Computed values

Crystal & Method & Remark & Result \\
\hline
2D heterostructure MoTeS/PbI$_{2}$ & r2SCAN+rVV10 with HSE06 band edges & this method failed a lab check: barrier for holes & valence band offset (PbI$_{2}$ relative to MoTeS) -0.577 eV \\
2D heterostructure ZrSe$_{2}$/GeS & r2SCAN+rVV10 with HSE06 band edges & this method failed a lab check: barrier for holes & valence band offset (GeS relative to ZrSe$_{2}$) 0.381 eV \\
2D heterostructure Bi$_{2}$Te$_{3}$/CdI$_{2}$ & r2SCAN+rVV10 with HSE06 band edges & this method failed a lab check: barrier for holes & valence band offset (CdI$_{2}$ relative to Bi$_{2}$Te$_{3}$) -1.06 eV \\
2D heterostructure InOBr/MoSi$_{2}$N$_{4}$ & r2SCAN+rVV10 with HSE06 band edges & this method failed a lab check: barrier for holes & valence band offset (MoSi$_{2}$N$_{4}$ relative to InOBr) 2.01 eV \\
2D heterostructure ZnPS$_{3}$/HfS$_{2}$ & r2SCAN+rVV10 with HSE06 band edges & this method failed a lab check: barrier for holes & valence band offset (HfS$_{2}$ relative to ZnPS$_{3}$) -0.121 eV \\
BN on MoS2 & r2SCAN+rVV10 with HSE06 band edges & this method failed a lab check: barrier for holes & valence band offset (MoS$_{2}$ relative to BN) 0.465 eV \\
2D heterostructure SnSe/In2Se3-tet & r2SCAN+rVV10 with HSE06 band edges & this method failed a lab check: barrier for holes & valence band offset (In$_{2}$Se$_{3}$-tet relative to SnSe) -0.805 eV \\
2D heterostructure MoSeTe/Mo$_{x}$W$_{1-x}$Te$_{2}$ (x = 0.5) & r2SCAN+rVV10 with HSE06 band edges & this method failed a lab check: barrier for holes & valence band offset (Mo$_{0.5}$W$_{0.5}$Te$_{2}$ relative to MoSeTe) 0.101 eV \\
2D heterostructure Mo$_{x}$W$_{1-x}$Te$_{2}$ (x = 0.75)/WSe$_{2}$ & r2SCAN+rVV10 with HSE06 band edges & this method failed a lab check: barrier for holes & valence band offset (WSe$_{2}$ relative to Mo$_{0.75}$W$_{0.25}$Te$_{2}$) -0.201 eV \\
WSi2N4 on Mo0.5W0.5Se2 & r2SCAN+rVV10 with HSE06 band edges & this method failed a lab check: barrier for holes & valence band offset (Mo$_{0.5}$W$_{0.5}$Se$_{2}$ relative to WSi$_{2}$N$_{4}$) 0.285 eV \\
antimonene on GaGeTe & r2SCAN+rVV10 with HSE06 band edges & this method failed a lab check: barrier for holes & valence band offset (GaGeTe relative to antimonene) -0.459 eV \\
2D heterostructure HfSeS/MoSi$_{2}$N$_{4}$ & r2SCAN+rVV10 with HSE06 band edges & this method failed a lab check: barrier for holes & valence band offset (MoSi$_{2}$N$_{4}$ relative to HfSeS) 0.191 eV \\